Compound  Symmetry  Case  Method  Result
VTe  Cmcm  on the lattice of VSe  PBEsol+DMFT  largest persistent d-electron local moment in the paramagnet 1.650 Bohr magnetons; largest instantaneous d-shell moment m_inst 2.410 Bohr magnetons
Mn4Al3  I4/mmm  -  PBEsol+DMFT  largest persistent d-electron local moment in the paramagnet 0.439 Bohr magnetons; largest instantaneous d-shell moment m_inst 2.074 Bohr magnetons; quasiparticle mass enhancement 1.515